PET-OMat-S+D3(BJ) (machine-learned potential) predicts that Ti₂Sn₂S₇Se (space group P3m1, No. 156) has a volume of 21.1 Å³/atom.
DFT (PBE) predicts that LaYNi8B2 (space group P6/mmm) has a formation energy of -0.47 eV/atom.
DFT (PBEsol) gives Se (space group Pbam, No. 55) a density of states within about 0.2 eV of the Fermi level of 0.492 states/eV per atom.
SevenNet-l3i5 (machine-learned potential) predicts that GaAlSb2 (space group R3m) (at 0.5 GPa) has a volume of 29.6 Å³/atom.
rev-vdW-DF2 predicts that BePb4SSe4 (space group I4mm) has a volume of 26.8 Å³/atom.
optB88-vdW gives K2NiF4-type Sr₂HfO₄ a volume of 15.3 Å³/atom.
PBE+D3(BJ) predicts that W₂S₃Se (space group Cm, No. 8) has a lattice constant a of 12.42 Å, a lattice constant b of 3.188 Å, a lattice constant c of 11.03 Å, a density of 8.349 g/cm³, a mean distance to the nearest neighbour of 2.425 Å and a β of the conventional cell of 98.31 °.
r2SCAN meta-GGA predicts that Y₃AlN₄ (space group R-3m, No. 166) has a formation energy of -1.66 eV/atom.